First-principles data

formula & system & method & remark & result \\
\hline
clean (100)-oriented TiN surface & Co(CO)3(NO) adsorbed on a full inhibitor layer of butanethiol (bound by BuSH → C4H9S* + ½ H2; 5.6 per nm²), 1.78 nm² cell & r2SCAN+rVV10 & not checked against measurements; its electronic state is in doubt; the reference layer relaxed to a lower form & molecular E$_{ads}$, negative for exothermic adsorption -0.28 eV \\
amorphous HfO$_{2}$ with 6.7×10¹⁴ OH/cm² & butylsilane adsorbed, 1.19 nm² cell & transition-state theory on rev-vdW-DF2//r2SCAN+rVV10 & not checked against measurements; one patch of a glass that a learned potential made & Arrhenius parameter E$_{a}$ of molecular desorption at 250 °C 0.60 eV; base-10 logarithm of the rate constant for desorption of the intact molecule in s⁻¹ at 150 °C 10.1; base-10 logarithm of the rate constant for desorption of the intact molecule in s⁻¹ at 250 °C 11.5; base-10 logarithm of the rate constant for desorption of the intact molecule in s⁻¹ at 350 °C 12.4; base-10 logarithm of the rate constant for desorption of the intact molecule in s⁻¹ at 450 °C 13.1 \\
methylated amorphous SiO2 (a model of SiOCH), with 2.8 Si-CH3 and 1.4 OH per nm², carrying the product of O-H* + CoCp(CO)2 → O-Co(CO)2* + CpH & H2 adsorbed, 1.45 nm² cell, gas at 10 Pa & transition-state theory on rev-vdW-DF2//r2SCAN+rVV10 & not checked against measurements; a structure isn't fully relaxed; one patch of a glass that a learned potential made; the slab may have a lower form & log10(θ) at adsorption-desorption equilibrium for the intact molecule, 250 °C, reactions ignored -9.4 \\
bare Cu(111) & reaction HfCl4 → HfCl3* + Cl* at a full inhibitor layer of benzoic acid (bound by PhCOOH → C7H5O2* + ½ H2; 5.4 per nm²), less one molecule per cell,, 1.48 nm² cell & rev-vdW-DF2//r2SCAN+rVV10 & not checked against measurements; the inhibitors move aside, over an unknown barrier; the top may be a constrained point on the way into the layer & energy of the transition state with respect to the separated reactants 1.15 eV; increase in TS energy caused by the inhibitor, relative to the uninhibited surface, each at its best site 1.79 eV \\
bare (110) face of tungsten & reaction HfCl4 → HfCl3* + Cl* at a full inhibitor layer of phenol (bound by phenol → C6H5O* + ½ H2; 2.7 per nm²), 1.48 nm² cell & r2SCAN+rVV10 & not checked against measurements & ΔE$_{r}$ for forming the adsorbed products from the non-interacting reactants -1.43 eV \\